First-principles data

Ti(NH2)Cl2 adsorbed on N/Ti-terminated TiN(100) by rev-vdW-DF2 => closest Ti(ads)–N(surf) contact 1.94 Å, d_min(Ti_ads-Ti_surf) 2.85 Å, closest Cl(ads)–Ti(surf) contact 2.67 Å, closest N(ads)–Ti(surf) contact 2.17 Å, Ti–Cl bond length in the adsorbate 2.32 Å, Ti–N bond length in the adsorbate 2.01 Å